Computed values

Compound  Space group  Case  Functional  Remark  Result
Ba2SrCaSe4  P2/m, monoclinic  neutral missing selenium atom (next to 3 Ba, 1 Ca and 2 Sr), 32 atoms/cell  BLYP  doubtful: a missing or small moment may come from starting with too little spin, or none  net magnetic moment of the simulation cell (spin only) 0.000 μ_B; maximum spin magnetic moment on a single atom 0.000 μ_B
Ba4ScNb3O12  Im-3m, cubic  neutral missing barium atom, 40 atoms/cell  r2SCAN meta-GGA  -  average outward relaxation of the first-neighbor shell around the defect 0.064 Å; maximum host-atom displacement 0.090 Å
Sr3Sc2Cu2O5Se2  I4/mmm, tetragonal  neutral missing scandium atom, 28-atom host supercell, chemical potentials taken from the elemental phases  DFT (PBEsol)  -  ΔE_f 11.4 eV
BaSrMgTaO6  F-43m, cubic  zirconium-for-strontium substitution, 1 out of 4  r2SCAN meta-GGA  -  DOS within ~0.4 eV of E_F 0.543 states/eV per atom
MoPd2Au2  P-3m1, trigonal  neutral missing molybdenum atom, 35 atoms/cell  r2SCAN meta-GGA  -  average outward relaxation of the first-neighbor shell around the defect -0.020 Å; maximum host-atom displacement 0.165 Å
o-ErMnO3  -  -  mBEEF  -  magnetic moment 1.4 μ_B/atom
K5SrNa2Ag4As4  P1, triclinic  short dopant–dopant distance  r2SCAN meta-GGA  doubtful: the reference from which the result counts may be unsound  pair interaction energy (negative = attractive) -0.138 eV
RbK2SnSb3(010) slab  Cm, monoclinic  d_slab = 4.3 Å  DFT-LDA  -  electron affinity χ 2.7 eV
CoPd3Ni3  Imm2  -  HSE06 hybrid DFT  -  maximum spin magnetic moment on a single atom 2.305 μ_B
Ca3Au4Sn  R-3m, rhombohedral  platinum-for-gold substitution (14-fold site), 1 out of 16  PET-OMat-S (machine-learned potential)  -  ΔE_sub 0.0 eV
Mg3VRh4  P4/mmm, tetragonal  -  DFT (PBEsol)  -  DOS within ~0.2 eV of E_F 0.663 states/eV per atom; spin polarization near the Fermi level 10.08 %; VRH shear modulus G 64.21 GPa; Hill Young's modulus E_H 167.9 GPa; elastic constant C11 205.5 GPa; elastic constant C12 128.1 GPa
Ba2SrBi2  P-3m1, trigonal  -  r2SCAN meta-GGA  -  enthalpy of formation -1.1 eV/atom